Calculated properties

F/Si(100)-(2×1) (1 ML, one F per dimer atom), surface Si atom (bonded to 3 Si, and to C of the adsorbate; 1.5 Å below the adsorbate-free surface's top heavy atom) beside reacted AlMe3 (split into C2H6AlF (with F from the slab, on F) and CH3 (on Si)), areal coverage of 0.85 per square nanometer | r2SCAN ΔSCF on r2SCAN+rVV10 geometries (remark: its lab check passed, but had no case like this; other products may be lower) | core-level Si 2p3/2 binding energy (from the vacuum level of the adsorbate-free surface, calibrated to one measured line) 105.69 eV | core-level Si 2p3/2 binding-energy shift (relative to the substrate's own line) 0.14 eV | initial-state part of the Si 2p3/2 shift (relative to the substrate's own line) -0.14 eV | final-state (screening) part of the Si 2p3/2 shift (relative to the substrate's own line) 0.28 eV